Computed values

Calculations on the La-Rh-Ga compound La2Rh2Ga (space group Cmce) with DFT-r2SCAN yield a n(La 5d) per atom summed over filled states of 2.1, an occupied La 5d band center relative to the Fermi level of -2.31 eV, a n(La 4f) per atom summed over filled states of 0.2, an occupied La 4f band center relative to the Fermi level of -1.98 eV, a n(Rh 4d) per atom summed over filled states of 8.3 and an occupied Rh 4d band center relative to the Fermi level of -2.57 eV. With r²SCAN+rVV10, we obtain for C3H16As2N2O8 (space group C2/c) a n(As 4p) per atom summed over filled states of 1.2, a mean energy of the filled arsenic 4p states measured from the valence band edge of -4.31 eV, a n(O 2p) per atom summed over filled states of 5.0, a mean energy of the filled oxygen 2p states measured from the valence band edge of -2.06 eV, a n(N 2p) per atom summed over filled states of 4.0 and a mean energy of the filled nitrogen 2p states measured from the valence band edge of -6.11 eV.